Simulation summary

monoclinic Tl2TeO3 (P2_1/c, no. 14)
functional: r²SCAN+rVV10
density: 8.22 g cm⁻³
energy relative to competing phases: -18 meV per atom
E_coh per atom: 3.65 eV per atom

trigonal Li2SrSiO4 (P3_121, no. 152)
functional: a calculation of effective masses (r²SCAN on HSE06's structure, without spin-orbit coupling)
VB1–VB2 splitting at the VBM: 0.12 eV

Cd5ZnO6 (C2/m), interstitial Ga
functional: DFT (r2SCAN)
relaxation volume of one Ga interstitial: 36.1 Å^3
change in total magnetization of the cell upon insertion of one Ga atom: 0.00 μB

thortveitite-type Ca2As2O7, (110) slab
functional: DFT (r2SCAN)
remark: the crystal distorts in a learned potential
EA (semi-local DFT): 2.38 eV
semilocal IP: 6.90 eV

monoclinic BiCrO3 (C2/c, no. 15)
functional: r²SCAN+rVV10
elongation of the crystal's equilibrium form: 1.04
flatness of the equilibrium crystal habit: 1.01
Wulff area fraction of the main facet family: 43 %
Wulff-shape surface energy Σγ_hkl A_hkl/ΣA_hkl: 1.321 J m-2
formation energy of a 5 nm nanoparticle: -1.782 eV per atom
sphericity of the Wulff shape: 0.91

LaGa6 (P4/nbm), (100) surface
functional: DFT (r2SCAN)
surface formation energy: 0.75 J m-2

Nb3Tc (P4/mmm), (001) surface
functional: DFT (r2SCAN)
surface formation energy: 3.13 J m-2

orthorhombic Ta2Nb (Fmmm, no. 69), (001) slab
functional: RPA, on RPBE's structures
CO adsorption energy E_ads calculated within the random-phase approximation (RPA): -2.59 eV

rhombohedral TiSn(BO3)2 (R-3, no. 148)
functional: r²SCAN+rVV10
enthalpy of formation: -2.55 eV per atom

CeScO3 (Pnma)
functional: DFT (r2SCAN)
remark: the magnetic order is undecided
magnetic moment: 0.20 μ_B/atom

tetragonal Rh3CuZn4 (I4/mmm, no. 139)
functional: DFT (r2SCAN)
bulk elastic modulus: 179 GPa

triclinic Mg8Hg3RuS12 (P1, no. 1)
functional: DFT (r2SCAN)
enthalpy of formation: -1.08 eV per atom

orthorhombic AgCd2GaSe2S2 (Fmm2, no. 42)
functional: r²SCAN+rVV10
volume: 24.7 A^3/atom

rhombohedral Hf2ZrFe9 (R-3m, no. 166)
functional: DFT (r2SCAN)
highest magnetic moment on any atom: 2.62 μB
Js: 1.25 T
unsigned degree of spin polarisation at EF: 13 %
energy gain of the FM state over the most stable alternative spin configuration: 83 meV per magnetic atom

orthorhombic Ca3Zn2Ge3 (Cmcm, no. 63), (131) slab
functional: DFT (r2SCAN)
surface formation energy: 0.80 J m-2

cubic PrB12 (Fm-3m, no. 225), (211) slab
functional: DFT (r2SCAN)
surface formation energy: 2.75 J m-2